First-principles data

| formula | symmetry | functional | volume [Å³/atom] |
|---|---|---|---|
| FeCrBr6 | Fdd2 | r2SCAN+rVV10 | 26.8 |
| rhombohedral Fe4GeTe2 | R-3m | r2SCAN+rVV10 | 19.4 |
| orthorhombic K4Cu3Cl8 | Cmmm | r2SCAN+rVV10 | 26.6 |
| monoclinic Ag2ZrSe3 | C2/m | r²SCAN | 22.6 |